{"compound": "SrAg3Se3", "space_group": "R-3", "system": "neutral B interstitial, 28-atom cell, from the pure elements", "method": "PET-OMAD-S (machine-learned potential)", "E_f [eV]": 0.16}
{"compound": "YAu2Si2", "space_group": "#139", "system": "neutral yttrium monovacancy, 25-atom supercell, elemental reference states", "method": "r²SCAN", "E_f [eV]": 3.73}
{"compound": "Sn4PtS10", "space_group": "P-3m1", "system": "neutral Pt-on-Sn antisite (site 2 of 2), 45-atom cell, from the pure elements", "method": "rVV10", "E_f [eV]": -0.23}
{"compound": "HfRuNiSi2", "space_group": "I-4m2", "system": "neutral Ni-on-Hf antisite, 25-atom cell, from the pure elements", "method": "SevenNet-0 (machine-learned potential)", "E_f [eV]": 2.83}
{"compound": "ordered GaAs0.875Sb0.125", "space_group": "#6", "system": "neutral arsenic-on-gallium antisite defect (site 4 of 8), 32-atom supercell, elemental reference states", "method": "MACE-MPA-0 (machine-learned potential)", "E_f [eV]": 1.52}
{"compound": "CdZn3STe3", "space_group": "#6", "system": "neutral sulfur monovacancy (next to 2 Cd and 2 Zn), 32-atom supercell, elemental reference states", "method": "r²SCAN", "E_f [eV]": 3.48}
{"compound": "Hf2WCr3", "space_group": "#166", "system": "neutral chromium-on-hafnium antisite defect, 24-atom supercell, elemental reference states", "method": "r²SCAN", "remark": "doubtful", "E_f [eV]": 1.80}
{"compound": "InGaAl3P5", "space_group": "#8", "system": "neutral indium interstitial, 30-atom supercell, elemental reference states", "method": "r²SCAN+rVV10", "remark": "doubtful: it includes the strain energy of another functional's geometry", "E_f [eV]": 4.72}